Task: estimate the LDA result for ordered Mg0.25Cd0.5Hg0.25Te (P3m1) (ordering with P3m1 symmetry, 40% of pairs unlike).
Answer: energy relative to the P3m1 order with 20% unlike pairs -0.798 meV/atom

Task: estimate the optB88-vdW result for CdO3Ti (Pnma).
Answer: hole mass (harmonic mean over directions) 5.186 m_e

Q: What does MACE-MPA-0 (machine-learned potential) give for As2Cu2U (P-3m1)?
A: The formation energy is -0.34 eV/atom.

Task: estimate the PBEsol result for Cs2UO2Cl4 (C2/m) (remark: doubtful).
Answer: hole mass (harmonic mean over directions) 9.017 m_e

Q: What does PBEsol give for Au2GaNi3 (Cmmm)?
A: The theoretical band gap is 0.00 eV.

Q: What does r²SCAN+D3(BJ) give for Al3F4S4Sc (P3m1) (lattice fixed to that of Al3GaS4F4)?
A: The electron effective mass is 0.99 m_e.

Q: What does PBEsol give for Ni5Pt3 (I-4m2)?
A: The volume is 12.3 Å³/atom.

Q: What does r²SCAN+rVV10 give for CdPbSe2 (Pmmn) (remark: doubtful)?
A: The hole mass (harmonic mean over directions) is 0.239 m_e.

Q: What does HSE06+D3(BJ) give for Nb3S8Ti (P-3m1) (-2% (0001) biaxial strain)?
A: The density of states within about 0.4 eV of the Fermi level is 0.300 states/eV per atom.

Task: estimate the PBEsol result for PbSnZr6 (Pm-3).
Answer: density of states within about 0.2 eV of the Fermi level 1.408 states/eV per atom

Task: estimate the MS2 result for Al2CNOSc (R-3m).
Answer: theoretical band gap 0.56 eV

Q: What does MS2 give for Pd2PtTl (P4/mmm)?
A: The density of states within about 0.2 eV of the Fermi level is 0.855 states/eV per atom and the mean Fermi velocity is 3.354 10⁵ m/s.